formula & symmetry & functional & formation energy [eV per atom] \\
\hline
AgAlTe2 & P42/m & vdW-DF3-opt1 & -0.20 \\
Hg$_{5}$Se$_{2}$Te$_{3}$ & No. 160 & PET-MAD-S 1.6 (machine-learned potential) & -0.22 \\